Calculated properties

DFT (PBEsol) gives Ag_Ru in YRuIrB₂ (space group I-4m2, #119) (1 in 5) a density of states within about 0.4 eV of the Fermi energy of 0.344 states/eV per atom.